Simulation summary

At the r²SCAN level, a Zn atom (neighbours O at 1.93, 1.96, 1.96 and 2.00 Å; H at 1.71 Å; nearest metal Ga at 2.88 Å; 1.71 Å from the defect) at interstitial H (charge 0; as H on metal; nearest metals Zn at 1.7 Å, Ga at 1.9 Å, Ga at 2.6 Å, Zn at 2.8 Å and Ga at 3.4 Å) in amorphous Ga-Zn oxide (Ga:Zn = 2:1) (remark: a learned potential made the glass; the structure isn't a minimum in HSE06; the isotropic part lacks core polarization; this form is never the stable one in HSE06) shows a ⁶⁷Zn Fermi contact coupling constant of -43.9 MHz, a principal ⁶⁷Zn hyperfine coupling constant of smallest magnitude of -22.9 MHz, a ⁶⁷Zn HFC tensor principal value of intermediate magnitude of -46.1 MHz and a largest-magnitude ⁶⁷Zn A-tensor principal component of -62.8 MHz.
At the harmonic transition-state theory on RPBE//rev-vdW-DF2 level, the decomposition of chemisorbed or physisorbed CHCNCH to surface-bound CHNCC and H on Al/Co-terminated CoAl(110) shows a log₁₀ of the forward rate constant k$_{f}$ (s⁻¹) at 200 °C of 2.7, a log₁₀ of the forward rate constant k$_{f}$ (s⁻¹) at 300 °C of 4.6, a log₁₀ of the forward rate constant k$_{f}$ (s⁻¹) at 400 °C of 5.9 and a log10 of the backward rate constant in site⁻¹ s⁻¹ at 300 °C and unit coverages of 6.0.